DFT results

When Hf3Te4 (space group C2/m) is calculated with r²SCAN+rVV10, the weighted surface energy γ̄ (Wulff shape) is 0.633 J m-2, the percentage area of the main crystallographic form in the equilibrium habit is 45 %, the degree of flatness of the equilibrium particle shape is 1.77, the degree of elongation of the equilibrium particle shape is 1.12, the ECS sphericity is 0.83 and the formation energy of a 5 nm nanoparticle is -0.719 eV atom⁻¹.
We ran r²SCAN on Al4GaCu7 (space group C2/m) (remark: with most of the surface rearranged) and found that its weighted surface energy γ̄ (Wulff shape) is 1.419 J m-2, its percentage area of the main crystallographic form in the equilibrium habit is 13 %, its degree of flatness of the equilibrium particle shape is 1.09, its degree of elongation of the equilibrium particle shape is 1.02, its ECS sphericity is 0.96 and its formation energy of a 5 nm nanoparticle is -0.006 eV atom⁻¹.
When BiGe2Te4 (space group C2/m) (face: (1 0 0)) is calculated with r²SCAN+rVV10, the weighted surface energy γ̄ (Wulff shape) is 0.30 J m-2, the percentage area of the main crystallographic form in the equilibrium habit is 28 %, the degree of flatness of the equilibrium particle shape is 1.263, the degree of elongation of the equilibrium particle shape is 1.11, the ECS sphericity is 0.92 and the formation energy of a 5 nm nanoparticle is 0.033 eV atom⁻¹.
When Hf2AsTe2 (space group R-3m) is calculated with r²SCAN+rVV10, the weighted surface energy γ̄ (Wulff shape) is 0.39 J m-2, the percentage area of the main crystallographic form in the equilibrium habit is 66 %, the degree of flatness of the equilibrium particle shape is 4.11, the degree of elongation of the equilibrium particle shape is 1, the ECS sphericity is 0.66 and the formation energy of a 5 nm nanoparticle is -0.951 eV atom⁻¹.
We ran r²SCAN on SrAu2F8 (space group I422) and found that its weighted surface energy γ̄ (Wulff shape) is 0.258 J m-2, its percentage area of the main crystallographic form in the equilibrium habit is 82 %, its degree of flatness of the equilibrium particle shape is 1, its degree of elongation of the equilibrium particle shape is 1.18, its ECS sphericity is 0.89 and its formation energy of a 5 nm nanoparticle is -2.042 eV atom⁻¹.
We ran r²SCAN on Ni9Mn2Nb (space group P4/mmm) and found that its weighted surface energy γ̄ (Wulff shape) is 2.31 J m-2, its degree of flatness of the equilibrium particle shape is 1.07 and its formation energy of a 5 nm nanoparticle is 0.019 eV atom⁻¹.
When zinc-blende InSb (space group F-43m) is calculated with LDA, the weighted surface energy γ̄ (Wulff shape) is 0.539 J m-2, the degree of flatness of the equilibrium particle shape is 1, the degree of elongation of the equilibrium particle shape is 1, the ECS sphericity is 0.95 and the formation energy of a 5 nm nanoparticle is 0.056 eV atom⁻¹.
When D019 Fe3Ge (space group P6_3/mmc) is calculated with r²SCAN, the weighted surface energy γ̄ (Wulff shape) is 1.62 J m-2, the percentage area of the main crystallographic form in the equilibrium habit is 45 %, the degree of flatness of the equilibrium particle shape is 1, the degree of elongation of the equilibrium particle shape is 1.17, the ECS sphericity is 0.93 and the formation energy of a 5 nm nanoparticle is 0.121 eV atom⁻¹.
We ran r²SCAN on Sc4GeTe3 (space group P6_3/mmc) and found that its weighted surface energy γ̄ (Wulff shape) is 0.827 J m-2, its percentage area of the main crystallographic form in the equilibrium habit is 45 %, its degree of flatness of the equilibrium particle shape is 1, its degree of elongation of the equilibrium particle shape is 1.21, its ECS sphericity is 0.94 and its formation energy of a 5 nm nanoparticle is -1.120 eV atom⁻¹.
When CaPd2O4 (space group I41/a) is calculated with r²SCAN, the weighted surface energy γ̄ (Wulff shape) is 1.248 J m-2, the percentage area of the main crystallographic form in the equilibrium habit is 32 %, the degree of flatness of the equilibrium particle shape is 1, the degree of elongation of the equilibrium particle shape is 1.27, the ECS sphericity is 0.95 and the formation energy of a 5 nm nanoparticle is -1.194 eV atom⁻¹.
We ran r²SCAN+rVV10 on Rh2InSi (space group P4/mmm) and found that its weighted surface energy γ̄ (Wulff shape) is 1.51 J m-2, its percentage area of the main crystallographic form in the equilibrium habit is 42 %, its degree of flatness of the equilibrium particle shape is 1.142, its degree of elongation of the equilibrium particle shape is 1, its ECS sphericity is 0.95 and its formation energy of a 5 nm nanoparticle is -0.506 eV atom⁻¹.
We ran r²SCAN on Ru2Ba3O9 (space group R-3m) and found that its weighted surface energy γ̄ (Wulff shape) is 0.46 J m-2, its percentage area of the main crystallographic form in the equilibrium habit is 72 %, its degree of flatness of the equilibrium particle shape is 1.375, its degree of elongation of the equilibrium particle shape is 1, its ECS sphericity is 0.87 and its formation energy of a 5 nm nanoparticle is -1.966 eV atom⁻¹.
When Ti2CuIn (space group P4/mmm) is calculated with r²SCAN+rVV10, the weighted surface energy γ̄ (Wulff shape) is 1.78 J m-2, the percentage area of the main crystallographic form in the equilibrium habit is 39 %, the degree of flatness of the equilibrium particle shape is 1, the degree of elongation of the equilibrium particle shape is 1.15, the ECS sphericity is 0.95 and the formation energy of a 5 nm nanoparticle is 0.051 eV atom⁻¹.
When BaHfB2O6 (space group R-3c) is calculated with GGA-PBEsol (remark: with most of the surface rearranged), the weighted surface energy γ̄ (Wulff shape) is 0.68 J m-2, the percentage area of the main crystallographic form in the equilibrium habit is 55 %, the degree of flatness of the equilibrium particle shape is 1.19, the degree of elongation of the equilibrium particle shape is 1, the ECS sphericity is 0.92 and the formation energy of a 5 nm nanoparticle is -2.946 eV atom⁻¹.
We ran r²SCAN on ZrY2N (space group Immm) (face: (0 1 0)) and found that its weighted surface energy γ̄ (Wulff shape) is 1.29 J m-2, its percentage area of the main crystallographic form in the equilibrium habit is 26 %, its degree of flatness of the equilibrium particle shape is 1.359, its degree of elongation of the equilibrium particle shape is 1, its ECS sphericity is 0.92 and its formation energy of a 5 nm nanoparticle is -0.684 eV atom⁻¹.
We ran r²SCAN on Ruddlesden–Popper Zr2Ba3O7 and found that its weighted surface energy γ̄ (Wulff shape) is 0.87 J m-2, its percentage area of the main crystallographic form in the equilibrium habit is 44 %, its degree of flatness of the equilibrium particle shape is 1.63, its degree of elongation of the equilibrium particle shape is 1, its ECS sphericity is 0.86 and its formation energy of a 5 nm nanoparticle is -3.351 eV atom⁻¹.